Computed values

1. O_i near the SiO2/4H-SiC interface on the polar c-plane faces, 5.0 Å into the amorphous SiO2 from interface 2, the C face, (000-1), of 4H-SiC against SiO2, bonded to 2 Si at charge 0, bonded to 2 Si at charge -2: HSE06 (remark: one site in one model; shallow levels aren't counted; includes a wider rearrangement of the stack; the defect moves or rebonds away from this site; its depth differs with its charge) stable charge with the Fermi level at the VBM of 4H-SiC 0.00 e, stable charge with the Fermi level at the CBM of 4H-SiC -2 e